{"formula": "Si(110), with one H on each top Si atom", "case": "etch step (*Si)Si(OH)3 + HF(g) → *SiH + SiF(OH)3(g) (HF breaking the last Si-Si back bond; once the site has reacted with 2 H2O), 1.25 nm² cell", "xc": "transition-state theory on RPBE//r2SCAN+rVV10", "remark": "r2SCAN+rVV10 missed its lab check on barriers", "log10 of the reaction rate per free site in s⁻¹ from the gas phase at 1 Torr and 25 °C": -19.1, "log10 of the reaction rate per free site in s⁻¹ from the gas phase at 1 Torr and 250 °C": -9.8, "log10 of the reaction rate per free site in s⁻¹ from the gas phase at 1 Torr and 600 °C": -4.7, "log10 of the elementary-step rate constant in s⁻¹ from the adsorbed state at T = 25 °C": -12.3}
{"formula": "α-cristobalite SiO2(101) with 4.9 Q3 silanols (single Si-OH) per nm²", "case": "reaction O-SiH2(NHtBu)* + O3 → O-SiH(NHtBu)(OOOH)* (oxidant's insertion; following O-H* + SiH2(NHtBu)2 → O-SiH2(NHtBu)* + tBuNH2; the grafted Si is bonded to one O of the surface), 1.63 nm² cell", "xc": "transition-state theory on HSE06-D3(BJ)//r2SCAN+rVV10", "remark": "not checked against measurements; one determinant describes ozone poorly", "log10 of the reaction rate per free site in s⁻¹ from the gas at 1 Torr and 100 °C": 0.8, "log10 of the reaction rate per free site in s⁻¹ from the gas at 1 Torr and 200 °C": 1.0, "log10 of the reaction rate per free site in s⁻¹ from the gas at 1 Torr and 300 °C": 1.2, "log10 of the reaction rate per free site in s⁻¹ from the gas at 1 Torr and 400 °C": 1.3, "log10 k_ads→TS (k in s⁻¹) at 100 °C": 8.8, "log10 k_ads→TS (k in s⁻¹) at 200 °C": 9.4}